DFT results

## K2In2GeO6 in C2/m
r²SCAN + SOC results
valence spin splitting: 0.00 meV
valence spin splitting coefficient α: 0.00 eV Å
conduction spin splitting: 0.00 meV
conduction spin splitting coefficient α: 0.00 eV Å

## BaYAgS3 in Cmcm
r²SCAN + SOC results
valence spin splitting: 0.00 meV
valence spin splitting coefficient α: 0.00 eV Å
conduction spin splitting: 0.00 meV
conduction spin splitting coefficient α: 0.00 eV Å

## Sr4AlTaO8 in Cmmm
r²SCAN + SOC results
valence spin splitting: 0.00 meV
valence spin splitting coefficient α: 0.00 eV Å
conduction spin splitting: 0.00 meV
conduction spin splitting coefficient α: 0.00 eV Å

## Rb2PbZr3O8 in R3m
r²SCAN + SOC results
valence spin splitting: 4 meV
conduction spin splitting: 5 meV
conduction spin splitting coefficient α: 0.17 eV Å

## C15H14ClN5O4 in C2/c
r²SCAN + SOC results
valence spin splitting: 0.00 meV
valence spin splitting coefficient α: 0.00 eV Å
conduction spin splitting: 0.00 meV
conduction spin splitting coefficient α: 0.00 eV Å

## roterbärite (BiCuPdSe3)
r²SCAN + SOC results
valence spin splitting: 41 meV
conduction spin splitting: 35 meV

## IrSb2 in P21/c
r²SCAN + SOC results
valence spin splitting: 0.00 meV
valence spin splitting coefficient α: 0.00 eV Å
conduction spin splitting: 0.00 meV
conduction spin splitting coefficient α: 0.00 eV Å

## CdTe in Pnma
r²SCAN + SOC results
valence spin splitting: 0.00 meV
valence spin splitting coefficient α: 0.00 eV Å
conduction spin splitting: 0.00 meV
conduction spin splitting coefficient α: 0.00 eV Å

## Ba3P2O in Pbam
r²SCAN + SOC results
valence spin splitting: 0.00 meV
valence spin splitting coefficient α: 0.00 eV Å
conduction spin splitting: 0.00 meV
conduction spin splitting coefficient α: 0.00 eV Å

## NaB3SeO7 in P21/c
r²SCAN + SOC results
valence spin splitting: 0.00 meV
valence spin splitting coefficient α: 0.00 eV Å
conduction spin splitting: 0.00 meV
conduction spin splitting coefficient α: 0.00 eV Å

## C13H13N3O6 in P-1
r²SCAN + SOC results
valence spin splitting: 0.00 meV
valence spin splitting coefficient α: 0.00 eV Å
conduction spin splitting: 0.00 meV
conduction spin splitting coefficient α: 0.00 eV Å

## Na15SnGe8P in Cmcm
r²SCAN + SOC results
valence spin splitting: 0.00 meV
valence spin splitting coefficient α: 0.00 eV Å
conduction spin splitting: 0.00 meV
conduction spin splitting coefficient α: 0.00 eV Å